{"compound": "h-boron nitride", "space_group": "P63/mmc, No. 194", "system": "boron on the nitrogen site (B_N), at the measured lattice, charge 0, atom: B with 3 N at 1.45 to 1.47 Å, 2.9 Å from the defect", "method": "HSE06 ΔSCF on r2SCAN geometries", "remark": "such values missed their lab check, which had only other elements", "core-level B 1s binding-energy shift (relative to the perfect crystal) [eV]": 0.11}